{"compound": "amorphous SiO2 with 4.1 OH per 100 Å² of surface", "system": "reaction [C2H3O2]* + HfCl4 → Cl* + [C2H3O2]HfCl3 at a full inhibitor layer of acetic acid (bound by AcOH + OH* → C2H3O2* + H2O; 3.4 per nm²), 1.45 nm² supercell, gas pressure 10 Pa", "method": "transition-state theory on rev-vdW-DF2//r²SCAN+rVV10", "remark": "not checked against measurements; an unconfirmed saddle; one patch of a glass that a learned potential made; the slab has a lower form; with estimated vibrations", "common logarithm of the forward reaction rate coefficient (per second, from the adsorbed state) at 250 °C": 1.3}